Computed values

Formula  System  Functional  Remark  Result
clean Ge(111) 2×2 surface with Ge adatoms  reaction SiH2I2(g) → SiH2I* + I* (dissociative adsorption; SiH2I goes to the Ge rest atom and I to the Ge adatom) at an adatom and the nearest rest atom (bare Ge and bare Ge), periodic surface cell, 1.66 nm²  transition-state theory on r2SCAN+rVV10  this method missed its lab check on barriers  log rate (base 10, s⁻¹ per free site) with the gas at 1 Torr as the initial state, at 300 °C 2.7; log rate (base 10, s⁻¹ per free site) with the gas at 1 Torr as the initial state, at 400 °C 2.4; log rate (base 10, s⁻¹ per free site) with the gas at 1 Torr as the initial state, at 500 °C 2.1; log10(k/s⁻¹) from the adsorbed state at 300 °C 10.3; log10(k/s⁻¹) from the adsorbed state at 400 °C 10.5; log10(k/s⁻¹) from the adsorbed state at 500 °C 10.7
(101) face of α-cristobalite (SiO2) bearing 4.9 single silanols (≡Si–OH) per square nanometre  reaction O-H* + SnI4 → O-SnI3* + HI (first ligand exchange), slab area 1.63 nm² per cell  transition-state theory on RPBE//r2SCAN+rVV10  r2SCAN+rVV10 missed its lab check on barriers  lg(r/s⁻¹) per vacant site for reaction from the gas phase at 100 °C and 1 Torr -24.6; lg(r/s⁻¹) per vacant site for reaction from the gas phase at 200 °C and 1 Torr -19.7; lg(r/s⁻¹) per vacant site for reaction from the gas phase at 300 °C and 1 Torr -16.5; lg(r/s⁻¹) per vacant site for reaction from the gas phase at 400 °C and 1 Torr -14.2